Simulation summary

## Tl3CrSe3 (space group P21/m)
r2SCAN+rVV10 results
density: 8.07 g/cm³
energy above competing phases: 18 meV/atom
cohesive energy: 3.28 eV/atom

## cavoite (CaV3O7)
r2SCAN+U results
bulk modulus: 59 GPa